gas-phase reaction Al(CH3CH(CH2)CH3)2(CH3O) → Al(CH3CH(CH2)CH3)2 + CH3O by optB88-vdW//PBE0-D3(BJ) (remark: not checked against measurements) => reaction enthalpy at 298 K 462.0 kJ/mol
low-density amorphous structure of InGaZnO4 at 4.75 grams per cubic centimetre, O atom (bonded to 1 In, 1 Ga and 1 Zn; 2.00 Å from the defect) at interstitial H (charge +1; as a hydroxyl; nearest metals In at 2.6 Å, In at 2.6 Å, Zn at 2.8 Å, In at 2.8 Å and Zn at 3.0 Å) by DFT (r2SCAN) (remark: not checked against measurements; a learned potential made the glass; without the cell's charged background, about 0.2 eV higher per unit of positive charge; with the core hole its sign may differ) => initial-state O 1s binding-energy shift (relative to its element's mean in the defect-free film) -0.16 eV, initial-state O 1s binding-energy shift (relative to the same atom without the defect) 0.32 eV
gaseous Ti(OH)(OMe)3 by PBE0-D3(BJ) => shortest Ti-O distance (centre to ligand) 1.783 Å, longest Ti-O distance (centre to ligand) 1.821 Å, intrinsic atomic orbital charge on the central Ti 1.52 e, Bader charge on the central Ti 2.33 e
adsorbate-free W(110), Cl atom (bonded to Mo) of intact adsorbed MoCl5, adsorption density 0.88 nm⁻² by RPBE ΔSCF on r2SCAN+rVV10 geometries (remark: not checked against measurements; may be in another magnetic state; at best metastable, as a reacted form is lower; a charge-transfer final state, so the main line may lie higher) => core-level Cl 2p3/2 binding-energy shift (relative to Cl bonded to H in gaseous HCl, after adding the adsorbate-free surface's work function) -5.67 eV
wz-AlN:Mg,Ta with 4.17% Mg and 2.08% Ta as percentages of all cation sites, σ = 0, single SQS configuration, Al45Mg2TaN48 by r2SCAN+rVV10 => mean Bader charge of Al 2.50 e, mean Bader charge of Mg 1.69 e, mean Bader charge of Ta 2.53 e, mean Bader charge of N -2.47 e
baddeleyite (zirconium oxide), Pd(Zr) by DD-RSH-CAM => distance from the Pd atom to its nearest neighbour, O (charge 0) 1.91 Å, displacement of the Pd atom from the lattice site (charge 0) 0.31 Å, distance from the Pd atom to its nearest neighbour, O (charge -1) 1.96 Å, displacement of the Pd atom from the lattice site (charge -1) 0.32 Å, distance from the Pd atom to its nearest neighbour, O (charge -2) 1.96 Å, displacement of the Pd atom from the lattice site (charge -2) 0.80 Å
wurtzite gallium(III) nitride, W(Ga), minimum-energy configuration at every charge state by hybrid DFT (HSE06) (remark: not checked against measurements) => lowest principal value of the elastic dipole (positive if it expands the crystal) (charge +3, Fermi level at the valence band top) 4.1 eV, middle principal value of the elastic dipole (positive if it expands the crystal) (charge +3, Fermi level at the valence band top) 14.0 eV, highest principal value of the elastic dipole (positive if it expands the crystal) (charge +3, Fermi level at the valence band top) 14.0 eV
W substituting for Si at the (112)[1-10] symmetric tilt grain boundary in C11b MoSi2, 1.22 solute atoms per nm² by DFT (r2SCAN) (remark: not checked against measurements) => segregation energy from the same sort of site in bulk MoSi2 (negative if bound) (most stable site) -2.52 eV
a Si vacancy near the interface of Si3N4 on Si(001), 1.1 Å into the Si from interface 2, at a site bonded to 2 N + 2 Si by DFT (r2SCAN) (remark: one site in one model; includes a wider rearrangement of the stack; the same calculation in HSE06 missed its lab check) => effective correlation energy U (charge -1) 0.42 eV
single Y adatom on a freestanding 1T-SnS2 monolayer by r2SCAN+rVV10 (remark: depends on the cell's size; the carrier is lower when delocalised; such values missed their lab check) => transition level above valence band (0/-1) 2.67 eV, transition level below conduction band (0/-1) -0.71 eV, transition level relative to the vacuum level (0/-1) -4.45 eV
amorphous Al2SiO5, one He atom, at one cell's lowest site, centred 2.55 Å from the nearest atom of the undisturbed glass, closest contact He to O 2.58 Å by PBE0-D3(BJ) on r2SCAN+rVV10 geometries (remark: not checked against measurements; a learned potential made the glass) => solution energy (from the free gas, negative if bound) 0.06 eV
freestanding MgO thin film with (100) surfaces and 8 cation layers derived from the Fm-3m rocksalt structure, (2×2) cell, 2 HF(ads)/35 Å² on each side by r2SCAN+rVV10 (remark: the same calculation in HSE06 missed its lab check; sensitive to the arrangement of H; the k-mesh can miss a band edge) => ionisation energy (from the bulk band edge, mean of both faces) 6.58 eV
RuAl(110) (clean surface), F atom (in F5Mo; bonded to Mo, and to Al of the surface; F-Mo 2.20 Å, F-surface Al 1.83 Å; one of 2 alike) of reacted MoF6 (split into F5Mo (on Al and Ru) and F (on Al and Ru)), adsorption density 1.00 nm⁻² by r2SCAN ΔSCF on r2SCAN+rVV10 geometries (remark: not checked against measurements; other products may be lower) => core-level F 1s binding-energy shift (relative to F bonded to Mo in gaseous MoF6, after adding the adsorbate-free surface's work function) -3.92 eV, initial-state part of the F 1s shift (relative to F bonded to Mo in gaseous MoF6, after adding the adsorbate-free surface's work function) -1.71 eV, final-state (screening) part of the F 1s shift (relative to F bonded to Mo in gaseous MoF6, after adding the adsorbate-free surface's work function) -2.21 eV
a-InGaZnO (In:Ga:Zn = 2:2:1), O atom (bonded to 2 In and 1 Ga at 1.83 to 2.22 Å), melt-quench model no. 3, without defects by HSE06 on r2SCAN geometries (remark: such values missed their lab check; a learned potential made the glass) => quadrupole coupling C_Q of ¹⁷O 4.05 MHz
gaseous IrH(PF3), name: hydrido(trifluorophosphine)iridium by CCSD(T)//ωB97X-D3(BJ) (remark: not checked against measurements; includes a large, rough spin-orbit shift) => adiabatic electron affinity 2.14 eV
the gas-phase dissociative ionization e⁻ + Me2S2 → SMe⁺ + SMe + 2 e⁻, parent molecule: dimethyl disulfide by B2GP-PLYP-D3(BJ)//ωB97X-D3(BJ) (remark: not checked against measurements) => thermochemical threshold energy at 0 K 11.77 eV
otherwise H-covered 4H-SiC(000-1) with bilayer steps, reaction SiCl3CH3(g) → SiCl2CH3* + Cl* (dissociative adsorption; SiCl2CH3 goes to the C atom and Cl to the Si atom) at an atom of a step's edge and a top atom bonded to it (bare Si and bare C), 2.62 nm² cell by transition-state theory on rev-vdW-DF2//r2SCAN+rVV10 (remark: r2SCAN+rVV10 missed its lab check on barriers) => log10 of the rate of crossing the barrier in s⁻¹ (from the gas at 1 Torr, per free site, 1100 °C) 1.7, log10 of the rate of crossing the barrier in s⁻¹ (from the gas at 1 Torr, per free site, 1350 °C) 1.6, log10 of the rate of crossing the barrier in s⁻¹ (from the gas at 1 Torr, per free site, 1600 °C) 1.6, log10 of the rate constant of crossing the barrier in s⁻¹ (from the adsorbed state, 1100 °C) 11.0, log10 of the rate constant of crossing the barrier in s⁻¹ (from the adsorbed state, 1350 °C) 11.1, log10 of the rate constant of crossing the barrier in s⁻¹ (from the adsorbed state, 1600 °C) 11.2
β-Si3N4(0001) with 6.0 NH2 and 6.0 NH per nm², band of the symmetric N-H stretch of hydrogen-bonded NH2 bonded to Si (one mode per cell) at the reacting site before the step N-MoF5* + N2H4 → N-MoF4(NHNH2)* + HF (earlier: MoF6 binds at N-H and loses F as HF; one surface proton had also moved), 1.5 nm² cell by rev-vdW-DF2 => mean length of the stretching bonds 1.023 Å
amorphous SiO2 surface bearing 4.1 OH groups per nm², reaction O-H* + Ru(tmm)(CO)3 → O-Ru(CO)3(tmm·H)* (Ru(tmm)(CO)3 = tricarbonyl(trimethylenemethane)ruthenium) at a full inhibitor layer of CF3COOH (bound by CF3COOH + OH* → C2O2F3* + H2O; 3.4 per nm²), less one molecule per cell,, 1.45 nm² supercell by optB88-vdW//r2SCAN+rVV10 (remark: not checked against measurements; from a constrained structure, not a true saddle; one patch of a glass that a learned potential made; the slab has a lower form) => transition-state energy (relative to the separated reactants) 0.44 eV, activation barrier (from the adsorbed state) 1.24 eV, shift of the transition-state energy by the inhibitor (inhibited less uninhibited surface, each at its best site) 0.54 eV
dissociative attachment of a free electron to WF4Cl (gas phase, products WF4⁻ and Cl) by ωB97M-V//ωB97X-D3(BJ) (remark: not checked against measurements) => thermochemical threshold energy at 0 K 1.13 eV
dissociative attachment of a free electron to WF5 (gas phase, products WF4⁻ and F) by r2SCAN-D4//ωB97X-D3(BJ) (remark: not checked against measurements) => thermochemical threshold energy at 0 K 2.96 eV
wz-AlN with Zr and compensating vacancies on 6.25% and 2.08% of the cation lattice sites, respectively, single-domain (0001) epitaxial film, +2% biaxial strain, alloy modeled by one Al44Zr3N48 SQS by r2SCAN+rVV10 => clamped-ion piezoelectric constant e33 -0.31 C/m², internal-strain part of the piezoelectric constant e33 2.78 C/m², clamped-ion elastic constant C33 407 GPa
fully strained (unrelaxed in-plane) epitaxial Re layer on Al(110), 1 ML thick by r2SCAN+rVV10 => work function 5.12 eV, shortest distance from the first layer to substrate Al 2.45 Å, magnitude of the top layer's Hirshfeld spin moment per atom 0.00 μB, top layer's d-band centre relative to the Fermi level -0.56 eV
the reaction Mo(CO)6(g) + 3 H2O2(g) → Mo(s) + 3 CO2(g) + 3 CO(g) + 3 H2O(g) by ωB97M(2) with measured sublimation enthalpies (remark: the same calculation in ωB97M-V missed its lab check) => reaction enthalpy at 298 K -9.11 eV